{"formula": "ordered ZnAl1.5In0.5SiN4", "sg": "C2, monoclinic", "xc": "hybrid DFT (HSE06)", "mean atomic volume [Å3/atom]": 10.9}
{"formula": "Ba6PdAg5", "sg": "C2/m, monoclinic", "case": "neutral vacancy on the Ag sublattice (VAg) (next to 4 Ag, 8 Ba and 2 Pd), 36-atom cell, μi = μi(pure element)", "xc": "WC", "remark": "doubtful: it includes the strain energy of another functional's geometry", "formation energy [eV]": 0.76}
{"formula": "KCd4As3", "sg": "R-3m, rhombohedral", "case": "neutral vacancy on the K sublattice (VK), supercell of 32 atoms", "xc": "OFR2", "DOS within ~0.4 eV of EF [states/eV per atom]": 0.241}
{"formula": "Pd2Ag7", "sg": "P-62m, hexagonal", "case": "neutral vacancy on the Ag sublattice (VAg) (13-fold site), Ag-rich limit, 27-atom supercell", "xc": "DFT-PBEsol", "formation energy [eV]": 1.41}